First-principles data

Crystal, Symmetry, System, Functional, Result, expt.
Li₃Mn₂NiP₃, P4/nmm, -, r²SCAN, E_f -0.7 eV atom⁻¹, -
TlTaKrCl6, F-43m, -, r2SCAN+rVV10, E_f -1.4 eV atom⁻¹, -
Na₂CoO₃, Fddd, -, r2SCAN+U, average volume per atom 10 Å^3/atom, -
B2 InN, -, -, r²SCAN, E_f 1.1 eV atom⁻¹, InN (P63mc): formation enthalpy = -4.2 kcal/mol (298 K)
CsHfF5, P4/m, -, r²SCAN, E_f -3.8 eV atom⁻¹, -
ordered CsSn₀.₅Ge₀.₅Bi, P3m1, -, GGA-PBE, E_f -0.2 eV atom⁻¹, -
Rb₂NaMoF₆, Fm-3m, -, GGA-PBE, net magnetic moment μ 0.0 μB/atom, -
inverse Heusler Fe2CoSi, F-43m, -, GGA-PBE, calculated band-gap energy 0.0 eV, -
Bi₂FeAlO₆, P2₁/c, -, r2SCAN+U, largest atom-resolved magnetic moment 4.01 μB; magnetisation μ0M 0.00 T; energy change from FM to the most stable non-FM ordering -8.8 meV per magnetic atom, -
α-MoCl₃, C2/m, -, r2SCAN+rVV10, E_f -1.3 eV atom⁻¹, "formation enthalpy = -403.3 kJ/mol, or -1.045 eV/atom (α, 298.15 K)"
Mn₂Ga₂S₅, P-3m1, -, r²SCAN, average volume per atom 20 Å^3/atom, -
Si₂O₃ClF, P3, -, r2SCAN+rVV10, min ω_opt(Γ) 13 cm-1; highest Γ-point phonon frequency including LO–TO splitting 1216 cm-1, -
namansilite (NaMnSi₂O₆), -, kelvin: 600, "PBEsol+DMFT on the frontier bands at 600 K, paramagnetic", calculated electronic gap of the paramagnetic phase from dynamical mean-field theory applied to the frontier bands 6.2 eV; persistent local magnetic moment along one axis in the paramagnetic state (frontier-band DMFT) 4 μB; instantaneous local magnetic moment along one axis from DMFT on the frontier bands 4 μB, -
BaSr₂Cl₆, Immm, -, r2SCAN+rVV10, average volume per atom 29 Å^3/atom, -
Mn10O9, P-4, -, r²SCAN, largest atom-resolved magnetic moment 3.83 μB; magnetisation μ0M 0.00 T; energy change from FM to the most stable non-FM ordering -318 meV per magnetic atom, -
ordered Cs₀.₅Na₁.₅ThF₆, P3, -, r²SCAN, E_f -3.8 eV atom⁻¹, -